Calculated properties

Task: estimate the SevenNet-0 (machine-learned potential) result for Li2In2TaNb3N8 (space group C222).
Answer: ω_max(Γ) of the simulation cell 497.8 cm-1 and mixing enthalpy with respect to I4̄m2 LiInTa₂N₄ and I4̄m2 LiInNb₂N₄ -4.910 meV atom⁻¹

Task: estimate the MACE-MPA-0 (machine-learned potential) result for Cs4NCl (space group P-43m).
Answer: ω_max(Γ) of the simulation cell 265.1 cm-1

Q: What does DFT (PBE) give for CaPbTi2O5S (space group Amm2)?
A: The ω_max(Γ) of the simulation cell is 798.9 cm-1.

Task: estimate the MACE-MPA-0 (machine-learned potential) result for monoclinic SnGe₂O₆ (space group C2, no. 5).
Answer: ω_max(Γ) of the simulation cell 873.6 cm-1

Q: What does SevenNet-0 (machine-learned potential) give for tetragonal AgInSe₂?
A: The ω_max(Γ) of the simulation cell is 185.8 cm-1.

Task: estimate the SevenNet-0 (machine-learned potential) result for cubic Si₅Ge₃ (space group P4̄3m, no. 215).
Answer: ω_max(Γ) of the simulation cell 367.6 cm-1 and ΔE_mix vs. Fd3̄m Ge and Fd3̄m Si -9.170 meV atom⁻¹

Q: What does PET-MAD-S 1.6+D3(BJ) (machine-learned potential) give for CdCl2-type CdBr₂ (space group R3̄m, no. 166)?
A: The ω_max(Γ) of the simulation cell is 162.5 cm-1.

Task: estimate the MACE-MPA-0 (machine-learned potential) result for cubic B₄PN₃ (space group Pm3̄m, no. 221).
Answer: ω_max(Γ) of the simulation cell 736.3 cm-1

Q: What does PET-OMat-S (machine-learned potential) give for W2CrMoO12 (space group Imm2)?
A: The ω_max(Γ) of the simulation cell is 997.9 cm-1.

Q: What does rev-vdW-DF2 give for tetragonal MgO (space group P4/mmm, no. 123)?
A: The ω_max(Γ) of the simulation cell is 650.2 cm-1.

Q: What does TPSS give for tetragonal Pb₂SeS (space group P4/mmm, no. 123)?
A: The ω_max(Γ) of the simulation cell is 98.31 cm-1.

Task: estimate the PET-MAD-S 1.6 (machine-learned potential) result for orthorhombic HfTa₃WC₅ (space group Imm2, no. 44).
Answer: ω_max(Γ) of the simulation cell 633.9 cm-1

Task: estimate the DFT (PBE) result for cubic CdHg₃Te₄ (space group P4̄3m, no. 215).
Answer: ω_max(Γ) of the simulation cell 134.2 cm-1 and mixing enthalpy with respect to F4̄3m HgTe and F4̄3m CdTe 1.941 meV atom⁻¹

Task: estimate the DFT (PBE) result for HfZrSiGeO8 (space group I-4m2).
Answer: ω_max(Γ) of the simulation cell 934.9 cm-1

Task: estimate the PET-OMat-S (machine-learned potential) result for monoclinic Ca₂Si₂As₂PBr₃ (space group Cm, no. 8).
Answer: ω_max(Γ) of the simulation cell 474.1 cm-1

Task: estimate the SevenNet-0 (machine-learned potential) result for orthorhombic K₂PbO₃ (space group Cmcm, no. 63).
Answer: ω_max(Γ) of the simulation cell 569.4 cm-1

Task: estimate the DFT (PBEsol) result for tetragonal TiO₂ (space group P4₂/nmc, no. 137).
Answer: ω_max(Γ) of the simulation cell 750.9 cm-1

Task: estimate the DFT (PBE) result for orthorhombic GaAlN₂ (space group Pmn2₁, no. 31).
Answer: ω_max(Γ) of the simulation cell 699.7 cm-1

Task: estimate the DFT (PBEsol) result for trigonal Li₄S₃O (space group P3m1, no. 156).
Answer: ω_max(Γ) of the simulation cell 655.3 cm-1 and orientationally averaged effective hole mass (harmonic average) 1.001 m₀

Task: estimate the DFT (PBEsol) result for a 2D slab of HfSe₃.
Answer: ω_max(Γ) of the simulation cell 267.8 cm-1

Q: What does PET-OMat-S (machine-learned potential) give for monoclinic ScGaInN₃ (space group Pm, no. 6)?
A: The ω_max(Γ) of the simulation cell is 635.3 cm-1.

Q: What does WC give for cubic Ca₃AsSb (space group Pm3̄m, no. 221)?
A: The ω_max(Γ) of the simulation cell is 326.9 cm-1.

Q: What does DFT (LDA) give for SiSn (space group P-6m2)?
A: The ω_max(Γ) of the simulation cell is 448.6 cm-1.

Q: What does DFT (PBEsol) give for monoclinic TiSiCO₆ (space group P2, no. 3)?
A: The ω_max(Γ) of the simulation cell is 1197 cm-1.